First-principles data

Task: estimate the r²SCAN result for Cu8SnS8 (space group P-4m2).
Answer: abs. cross section per particle volume (small sphere in water, 400–700 nm) 13 μm²/μm³ and abs. cross section per particle volume (small sphere in water, 700–1350 nm) 27 μm²/μm³

Q: What does r²SCAN give for ScCo2B4 (space group Immm)?
A: The abs. cross section per particle volume (small sphere in water, 400–700 nm) is 14 μm²/μm³ and the abs. cross section per particle volume (small sphere in water, 700–1350 nm) is 5.1 μm²/μm³.

Q: What does r²SCAN give for Ca2Pd5Ga2Al (space group P4/mbm)?
A: The abs. cross section per particle volume (small sphere in water, 400–700 nm) is 31 μm²/μm³ and the abs. cross section per particle volume (small sphere in water, 700–1350 nm) is 4.5 μm²/μm³.

Q: What does r²SCAN give for FeCuZn (space group I4mm)?
A: The abs. cross section per particle volume (small sphere in water, 400–700 nm) is 23 μm²/μm³ and the abs. cross section per particle volume (small sphere in water, 700–1350 nm) is 4.3 μm²/μm³.

Task: estimate the r²SCAN result for YZnIn (space group P63mc).
Answer: abs. cross section per particle volume (small sphere in water, 400–700 nm) 15 μm²/μm³ and abs. cross section per particle volume (small sphere in water, 700–1350 nm) 3.0 μm²/μm³

Q: What does r2SCAN+rVV10 give for Nb2Se3 (space group C2/m)?
A: The abs. cross section per particle volume (small sphere in water, 400–700 nm) is 11 μm²/μm³ and the abs. cross section per particle volume (small sphere in water, 700–1350 nm) is 4.9 μm²/μm³.

Q: What does r²SCAN give for RhPd3 (space group Pm-3m)?
A: The abs. cross section per particle volume (small sphere in water, 400–700 nm) is 12 μm²/μm³ and the abs. cross section per particle volume (small sphere in water, 700–1350 nm) is 2.7 μm²/μm³.

Task: estimate the r²SCAN result for LaAgIn2 (space group Cmcm).
Answer: abs. cross section per particle volume (small sphere in water, 400–700 nm) 18 μm²/μm³ and abs. cross section per particle volume (small sphere in water, 700–1350 nm) 6.4 μm²/μm³

Task: estimate the r²SCAN result for LaAu3Zn2 (space group Cmcm).
Answer: abs. cross section per particle volume (small sphere in water, 400–700 nm) 21 μm²/μm³ and abs. cross section per particle volume (small sphere in water, 700–1350 nm) 5.0 μm²/μm³

Task: estimate the r²SCAN result for Sr2Zn3Al4Sn (space group P-4m2).
Answer: abs. cross section per particle volume (small sphere in water, 400–700 nm) 10 μm²/μm³ and abs. cross section per particle volume (small sphere in water, 700–1350 nm) 5.5 μm²/μm³

Task: estimate the r²SCAN result for Co5Pd (space group Cmmm).
Answer: abs. cross section per particle volume (small sphere in water, 400–700 nm) 14 μm²/μm³ and abs. cross section per particle volume (small sphere in water, 700–1350 nm) 3.8 μm²/μm³

Task: estimate the r²SCAN result for Hf6AuSn (space group Pm-3).
Answer: abs. cross section per particle volume (small sphere in water, 400–700 nm) 17 μm²/μm³ and abs. cross section per particle volume (small sphere in water, 700–1350 nm) 3.2 μm²/μm³